DFT results

| Compound | Symmetry | System | Functional | Remark | Result |
|---|---|---|---|---|---|
| V6GaIr | F4132 | 2 + 2 superlattice | AM05 | - | average DOS within approximately ±0.4 eV of the Fermi level 1.040 states/eV per atom |
| ZnIn2GeAs2P2 | Fmm2 | 1 + 1 superlattice | DFT-HSE06 | - | theoretical band gap 1.08 eV |
| Cr2HfZrTa2C6 | Pmn21 | 2 + 2 superlattice | DFT-PBEsol | not the ground state | average DOS within approximately ±0.4 eV of the Fermi level 0.457 states/eV per atom; degree of spin polarisation around EF 37.02 %; maximum local spin moment 1.950 μB |
| hexagonal AgHgAl2O4 | P-6m2, no. 187 | - | DFT-r2SCAN | - | a 2.889 angstrom; c lattice constant 12.84 angstrom; crystallographic density Dx 7.630 g/cm³; average nearest-neighbor distance 2.001 angstrom; mean interatomic distance between aluminum and its 6 nearest neighbouring atoms 1.920 angstrom |
| fluorite-type PtAl2 | - | - | DFT-HSE06 | - | bulk modulus B0 140 GPa |
| orthorhombic VMoGe4 | Cmmm, no. 65 | superlattice with 1/1 periodicity | DFT-HSE06 | - | V/N 14.6 Å^3/atom |
| monoclinic IrSi2 | C2/m, no. 12 | - | PET-OMAD-S (machine-learned potential) | - | formation enthalpy -0.57 eV per atom |
| hexagonal TlSb2 | P6/mmm, no. 191 | - | PET-MAD-S 1.6 (machine-learned potential) | - | formation enthalpy 0.10 eV per atom |
| hexagonal AgAu6In | P-6m2, no. 187 | - | DFT-r2SCAN | - | V/N 17.9 Å^3/atom |
| Zn2C | Fm-3m | - | PBEsol+D3 | - | bulk modulus B0 134 GPa |
| SnSeS | P3m1 | 2 + 2 superlattice | GLLB-SC | - | harmonic mean of the directional hole effective masses 0.546 m₀ |
| rhombohedral Hf2CTe | R3m, no. 160 | - | DFT-r2SCAN | - | crystallographic density Dx 11.76 g/cm³; average nearest-neighbor distance 2.473 angstrom; a 3.504 angstrom; c lattice constant 19.78 angstrom; mean interatomic distance between tellurium and its 6 nearest neighbouring atoms 2.941 angstrom |